Formula  Case  Functional  Remark  Result
(10-10) surface of GaN with one NH2 group on each outermost gallium atom and one hydrogen atom on each outermost nitrogen atom  reaction NH2* + HCOOH → O2CH* + NH3 (surface group's replacement), computational cell spanning 0.99 nm^2  r2SCAN+rVV10  the saddle covers only a later part of the step; charges from the smooth valence density  AIM charge of the reacting Ga atom in the transition structure 1.70 e; AIM charge of the reacting N atom in the transition structure -1.33 e; AIM charge of the reacting O atom in the transition structure -1.28 e; AIM charge of the reacting H atom in the transition structure 0.45 e
a-In–Ga–Zn–O with cation ratio In:Ga:Zn = 3:1:2  Zn atom (bonded to 4 O; 3.90 Å from the defect) at an O vacancy (charge +2; the missing O was bonded to 4 In; nearest metals In at 2.3 Å, In at 2.4 Å, In at 2.5 Å, In at 2.6 Å and Ga at 3.5 Å)  r2SCAN  such values missed their lab check; a learned potential made the glass  C_Q(⁶⁷Zn) -18.1 MHz; η (EFG) 0.74
monoclinic zirconia  molybdenum atom occupying a zirconium lattice site (Mo_Zr), net charge 0, spin quantum number 1, approx. C1 local symmetry  r2SCAN on HSE06 geometries  -  total spin population on the Mo atoms 1.59 electrons; total spin population on the O atoms 0.34 electrons; total spin population on the Zr atoms 0.06 electrons
amorphous In-Zn-O with In:Zn = 5:1  O atom (bonded to 4 In; 2.93 Å from the defect) at interstitial H (charge -1; as H on metal; nearest metals Zn at 1.8 Å, In at 2.0 Å, In at 3.3 Å, In at 3.3 Å and In at 3.4 Å)  LAK on r2SCAN geometries  such values missed their lab check; a learned potential made the glass; usually not the lowest form at this charge  ¹⁷O QCC (C_Q) -3.05 MHz